bare W(110), surface W atom (bonded to 10 W, and to 3 O of the adsorbate; 0.1 Å below the adsorbate-free surface's top heavy atom) beside intact adsorbed RuO4, coverage 0.88 per nm²; r2SCAN ΔSCF on r2SCAN+rVV10 geometries (remark: its lab check passed, but had no case like this; partly dissociated, with a bond stretched by over 18%; at best metastable, as a reacted form is lower); W 4f7/2 XPS peak position on a Fermi-referenced binding-energy scale calibrated with one measured line: 31.67 eV; ΔBE(W 4f7/2) vs. the substrate peak: 0.28 eV; initial-state part of BE(W 4f7/2) − BE(substrate W 4f7/2): 0.37 eV; screening component of the substrate-referenced tungsten 4f7/2 binding-energy shift: -0.09 eV